Computed values

We ran PBEsol on Hf2AlN3 (Immm) (on the lattice of Hf2ZrN3) and found that its density of states within about 0.2 eV of the Fermi level is 0.270 states/eV per atom.